HISS predicts that a Si vacancy near the interface of SiO2 on relaxed Si0.75Ge0.25(001) (1.2 Å into the Si0.75Ge0.25 from interface 1, at a site bonded to 1 Ge + 1 O + 2 Si) (remark: one site in one model; includes a wider rearrangement of the stack; its rebonding leaves an atom further out short of a bond; not converged with the cell's size; the same calculation in HSE06 missed its lab check) has an effective Hubbard correlation energy U of the defect at charge -1 of 0.29 eV. TASK gives an O vacancy close to the o-HfO2(100)/a-SiO2 heterointerface (d = 3.0 Å from interface 1 into a-SiO2, local coordination 2 × Si) (remark: one site in one model; the same calculation in HSE06 missed its lab check) an effective Hubbard correlation energy U of the defect at charge +1 of 0.08 eV. r²SCAN+rVV10 gives interstitial H near the interface of amorphous SiO2 on monolayer MoS2 (0.4 Å into the monolayer MoS2 from interface 2, bonded to 1 O at charge +1, bonded to 1 S at charge -1) (remark: one site in one model; includes a wider rearrangement of the stack; the same calculation in HSE06 missed its lab check) an effective Hubbard correlation energy U of the defect at charge 0 of -0.06 eV. TASK predicts that interstitial O near the interface of SiO2 on Si(110) (3.2 Å into the amorphous SiO2 from interface 1, bonded to 2 Si at charge 0, bonded to 1 H + 1 Si at charge -2) (remark: one site in one model; its rebonding leaves an atom further out short of a bond; the defect moves or rebonds away from this site; not converged with the cell's size; the same calculation in HSE06 missed its lab check) has an effective Hubbard correlation energy U of the defect at charge -1 of -0.37 eV.